First-principles data

N,N-dimethylsilylamine adsorbed on clean Pt(111), coverage 0.94 per nm², reacted: split into SiC2H6N (on Pt) and 3 × H (on Pt), 3 Si-H bonds opened by vdW-DF2 (remark: the same calculation in r2SCAN+rVV10 missed its lab check) → reactive adsorption energy relative to the gas-phase molecule (negative = exothermic) -2.46 eV
dissociative electron ionisation of an isolated GeCl₃I molecule into GeCl₃⁺, atomic iodine and 2 outgoing electrons by B2GP-PLYP-D3(BJ)//ωB97X-D3(BJ) (remark: not checked against measurements) → reaction threshold energy from thermochemistry at 0 K 11.03 eV
an intermediate of the gas-phase ligand exchange Hf(CH3O)4 + Al(CH3)3 → Hf(CH3O)3(CH3) + Al(CH3O)(CH3)2, singlet, with both the old and the new bonds by PW6B95-D3(BJ)//ωB97X-D3(BJ) (remark: not checked against measurements) → H(298 K) − ΣH(free reactants, 298 K) -117.8 kJ mol⁻¹
reaction SiH₃SiH₂* → SiH₃* + SiH₂* on Ru/Si-terminated CsCl-type RuSi(110) by harmonic transition-state theory on r²SCAN+rVV10//rev-vdW-DF2 (remark: the same calculation in rev-vdW-DF2 missed its lab check on barriers) → 300 °C reverse rate constant per site at unit coverages, log10(k/s⁻¹) 7.1
zinc(II) selenide in F4̄3m, coherent (111) twin boundary, twinned by rotation, polarity preserved by LDA on r²SCAN geometries (remark: not checked against measurements) → planar fault energy 11.0 mJ/m²
As + In system (two neutral atoms in free space), lowest state found, referenced to the free atoms by scalar-relativistic Hartree-Fock (remark: not checked against measurements) → V(r = 1.3 Å) 48.06 eV, V(r = 1.4 Å) 31.96 eV, V(r = 1.5 Å) 21.47 eV, V(r = 1.6 Å) 14.49 eV, V(r = 1.8 Å) 6.630 eV, V(r = 2 Å) 2.492 eV
gas-phase dissociative electron attachment e⁻ + Ir(C5Me5)(CO)2 → Ir(CO)2⁻ + C5Me5 by B2GP-PLYP-D3(BJ)//ωB97X-D3(BJ) (remark: not checked against measurements) → reaction threshold energy from thermochemistry at 0 K 2.21 eV
the I2 stacking fault on (0001) in a random hcp Ru0.917Al0.083 alloy, without segregation by r2SCAN (remark: this method missed its lab check) → planar fault energy 450 mJ/m²
Ru(0001)-(2×2) with 0.25 ML of O in hcp sites, surface Ru atom (bonded to O and 9 Ru, and to N of the adsorbate; 0.9 Å below the adsorbate-free surface's top heavy atom; one of 2 alike) beside intact adsorbed Ti(NMe2)4, adsorbate coverage of 0.99 per nm² by PBEsol ΔSCF on r²SCAN+rVV10 geometries (remark: its lab check passed, but had no case like this) → E_B(Ru 3d5/2) (E_F = 0, calibrated to one experimental line) 280.18 eV, Ru 3d5/2 relative binding energy (substrate line set to zero) 0.18 eV
gaseous W(vinyl)F5, name: pentafluoro(vinyl)tungsten by ωB97M-V//ωB97X-D3(BJ) → contribution of carbon 2p atomic orbitals to the molecular orbital that loses an electron on vertical ionization 84 %, contribution of fluorine 2p atomic orbitals to the molecular orbital that loses an electron on vertical ionization 7 %, portion of the vertically ionised orbital falling outside the shells occupied in the free atoms 5 %, RMS radius of the vertically ionized orbital 1.5 angstrom
the aqueous cleavage of the In-As bond of In(OH)2(H2O)-AsH2 (a cluster model of InAs) by acetic acid, 3 further explicit waters, etchant at 1 mol/L, a path on which the metal first binds the new group by ωB97M-V/C-PCM//B3LYP-D4 (remark: this method missed its lab check; the metal has fewer neighbors than in many solids, so may react far more easily than its film; the metal may hold too few waters; ωB97M-V's barriers on metals are below measured ones) → Gibbs free energy barrier at 25 °C (largest rise from the reactants or any preceding minimum, including off-path minima) 113.9 kJ mol⁻¹, common logarithm of the transition-state theory (TST) rate per bond per second in 1 molar etchant at 25 °C -7.2
aqueous conversion of [In(C3H2O4)(OH)(H2O)3] (octahedral, singlet, ligand bound by 2 carboxyl O) to [In(C3H3O4)(OH)2(H2O)3] (octahedral, singlet, ligand bound by 1 carboxyl O, protonated at carboxyl O), balanced by liquid water; ligand, in any protonation state: malonate by ωB97M-V/SMD//B3LYP-D4 with no outer waters (remark: not checked against measurements) → standard Gibbs energy change at 25 °C 32.4 kJ mol⁻¹
β-Si3N4 in P63/m, Hf on Si's site next to a vacancy of N, charge +1, on the N site with 3 Si at 1.73 Å, atom: N with 2 Si at 1.70 to 1.71 Å and 1 Hf at 1.98 Å, 2.0 Å from the defect by HSE06 ΔSCF on r²SCAN geometries (remark: such values missed their lab check) → nitrogen 1s core-electron binding energy minus its value at the same site in the defect-free lattice -0.20 eV, N 1s binding energy minus its site-averaged value in the defect-free lattice -0.10 eV
MgO in Fm-3m, recoiling Mg atom, bonded to 6 O, 184-atom cell at 0 K, kicked along [0.39 -0.47 -1], 32° from pointing at a bonded neighbour, on a line that passes 1.1 Å from the O atom 1.8 Å ahead, one trajectory after a recoil of 61.6 eV by r²SCAN molecular dynamics → number of surviving Mg vacancies 1, number of surviving O vacancies 0.00, final N_int + N_off-site + N_antisite 1, N_repl (same-species replacements) 1, final PKA distance d_final from its starting site 4.4 angstrom
bixbyite In2O3 in Ia-3 by HSE06 → minimum principal value of the onsite force-constant tensor Φ_ii of the oxygen atom 9.1 eV/Å², intermediate principal value of the onsite force-constant tensor Φ_ii of the oxygen atom 10.1 eV/Å², maximum principal value of the onsite force-constant tensor Φ_ii of the oxygen atom 16.7 eV/Å²
amorphous HfO2 with 6.7 OH per nm², reaction HfI4 → HfI3* + I*, 1.19 nm² cell, gas at 10 Pa by transition-state theory on rev-vdW-DF2//r²SCAN+rVV10 (remark: this method missed its lab check on sticking probabilities; one patch of a glass that a learned potential made) → log10[k(250 °C)/s⁻¹] for the adsorbed precursor state reacting 5.8
bare Mo(110), reaction MoCl5 → MoCl4* + Cl* at a full inhibitor layer of butanal (bound by butanal → C4H7O* + ½ H2; 5.9 per nm²), 1.54 nm² cell by r²SCAN+rVV10 (remark: not checked against measurements; other bonds change too; the inhibitors move aside, over an unknown barrier) → energy of the adsorbed products relative to the separated reactants -1.64 eV
aqueous cleavage of the Si-O bond of Si(CH3)-O at a corner of the cage Si4O6, whose other corners bear H (a cluster model of a low-k organosilicate) by water, +3 explicit H2O, pure H2O, direct, no adduct by ωB97M-V/SMD//B3LYP-D4 (remark: this method missed its lab check) → ΔG‡ component at 25 °C from the electronic energy in vacuum 73.9 kJ mol⁻¹, ΔΔG‡_solv (continuum model, 25 °C) -37.3 kJ mol⁻¹, zero-point component ΔE_ZPE of the Gibbs activation energy at 25 °C -0.7 kJ mol⁻¹, ΔH‡_thermal (25 °C, excl. ZPE) -2.9 kJ mol⁻¹, activation entropy term −TΔS‡ at 25 °C 51.6 kJ mol⁻¹
amorphous SiO2 with 1.4 free OH per nm², reaction Si* + TaF5(g) → [1 Ta in Si's place, with 1 F adsorbed]* + SiF4(g) at a top Si atom (originally bonded to 4 O), 1.45 nm² cell by RPBE//r²SCAN+rVV10 (remark: not checked against measurements; one patch of a glass that a learned potential made; the site is in a strained three-membered ring; the surface is metastable, as it has a lower form) → reaction energy ΔE of the surface conversion -0.58 eV
diamond-cubic Ge in Fd-3m, B on Ge's site, charge -1, no free-carrier scattering, 1e20 defects/cm³ by r²SCAN + T-matrix and Boltzmann transport (remark: this method missed its lab check on dopants that give free carriers) → κ_L at 200 K 70.5 W/m-K, κ_L at 400 K 36.2 W/m-K, κ_L at 600 K 24.3 W/m-K
bare WC(0001), ending in W, etch step XeF2(g) → F (on 1 W) + XeF (on 3 W) (XeF2 breaking its Xe-F bond), 0.88 nm² surface cell by RPBE//r²SCAN+rVV10 (remark: not checked against measurements) → reaction energy ΔE_r from the isolated reactants to the product -2.21 eV
a-InGaZnO (In:Ga:Zn = 1:4:1), O atom (bonded to 1 In and 2 Ga; 3.08 Å from the defect) at interstitial H (charge +1; as a hydroxyl; nearest metals Ga at 2.3 Å, Zn at 2.5 Å, Ga at 2.5 Å, Ga at 2.5 Å and Zn at 2.8 Å) by r2SCAN (remark: such values missed their lab check; a learned potential made the glass) → nuclear quadrupole coupling constant C_Q of ¹⁷O 5.19 MHz, quadrupolar asymmetry parameter η_Q 0.73
HCl adsorbed on Rh(111) precovered with 6.0 Cl per nm², 1.01 nm² cell by optB88-vdW//rev-vdW-DF2 (remark: the same calculation in rev-vdW-DF2 missed its lab check on clean surfaces) → adsorption energy, with more negative values meaning stronger binding -0.52 eV, change in adsorption energy relative to the clean surface (positive = weaker binding) -0.18 eV
the gas-phase dissociative ionization e⁻ + AlH3(NMe3) → AlH2(NMe3)⁺ + H + 2 e⁻ by PBE0-D3(BJ)//ωB97X-D3(BJ) (remark: not checked against measurements) → reaction threshold energy from thermochemistry at 0 K 8.86 eV